DFT results

Within WC, Pd$_{2}$AgSn (P4/mmm) is found to have a DOS within ~0.2 eV of E$_{F}$ of 0.460 states/eV per atom.
Within vdW-DF-cx, Zn2MgAl2 (I4/mmm) is found to have a DOS within ~0.2 eV of E$_{F}$ of 0.282 states/eV per atom.
YPdAlSi2 (I-4m2) was studied in PBEsol, where its DOS within ~0.2 eV of E$_{F}$ equals 0.324 states/eV per atom, its arithmetic mean of the Voigt and Reuss shear moduli equals 51.12 GPa, its Hill-averaged Young's modulus equals 134.9 GPa, its elastic stiffness c11 equals 196.6 GPa, its elastic stiffness c12 equals 70.46 GPa and its elastic stiffness c13 equals 96.92 GPa.
WPt$_{3}$ (Pm$\bar{3}$m) (keeping the WNi$_{3}$ lattice) was studied in PBEsol, where its DOS within ~0.2 eV of E$_{F}$ equals 1.054 states/eV per atom and its average Fermi velocity equals 4.250 10⁵ m/s.